{"compound": "a-InGaZnO4 (low density, 4.75 g/cc)", "system": "Zn atom (with a share of the trapped electrons; neighbours O at 1.96 and 1.97 Å; nearest metal Ga at 2.40 Å; 4.02 Å from the defect) at an O vacancy holding one H (charge -1; as H on metal; the missing O was bonded to 1 Ga and 3 Zn; nearest metals Ga at 1.7 Å, Zn at 1.8 Å, Zn at 2.1 Å, Ga at 3.7 Å and In at 3.7 Å)", "method": "DFT-r2SCAN", "remark": "a learned potential made the glass; it may ionize in a larger cell; metals trap two of the electrons, and in HSE06 such forms are almost never as stable as charge +1", "gain of s electrons in the atom's sphere (relative to the same atom without the defect)": 0.07}
{"compound": "a-Ga2O3", "system": "Ga atom (with a share of the trapped electrons; neighbours O at 1.88, 1.94 and 1.95 Å; nearest metal Ga at 2.43 Å; 3.97 Å from the defect) at interstitial H (charge -1; as a hydroxyl; nearest metals Ga at 2.4 Å, Ga at 2.4 Å, Ga at 2.5 Å, Ga at 2.8 Å and Ga at 3.2 Å)", "method": "DFT-r2SCAN", "remark": "a learned potential made the glass; metals trap two of the electrons, and in HSE06 such forms are almost never as stable as charge +1; includes a lasting rearrangement of the glass", "gain of s electrons in the atom's sphere (relative to the same atom without the defect)": 0.12}
{"compound": "amorphous phase of In-Ga-Zn-O with 4:1:1 cation stoichiometry", "system": "In atom (with a share of the trapped electrons; neighbours O at 2.13, 2.18 and 2.21 Å; nearest metal In at 2.74 Å; 2.69 Å from the defect) at interstitial H (charge -1; as a hydroxyl; nearest metals Ga at 2.5 Å, In at 2.6 Å, In at 2.7 Å, Ga at 2.8 Å and In at 3.1 Å)", "method": "DFT-r2SCAN", "remark": "a learned potential made the glass; metals trap two of the electrons, and in HSE06 such forms are almost never as stable as charge +1; includes a lasting rearrangement of the glass", "gain of s electrons in the atom's sphere (relative to the same atom without the defect)": 0.17}
{"compound": "amorphous phase of In-Ga-Zn-O with 4:2:3 cation stoichiometry", "system": "In atom (with a share of the trapped electrons; neighbours O at 2.13, 2.13, 2.22 and 2.31 Å; nearest metal Ga at 2.57 Å; 3.84 Å from the defect) at interstitial H (charge -1; as a hydroxyl; nearest metals Zn at 2.4 Å, Zn at 2.6 Å, Ga at 2.7 Å, In at 2.8 Å and In at 2.8 Å)", "method": "DFT-r2SCAN", "remark": "a learned potential made the glass; metals trap two of the electrons, and in HSE06 such forms are almost never as stable as charge +1", "gain of s electrons in the atom's sphere (relative to the same atom without the defect)": 0.14}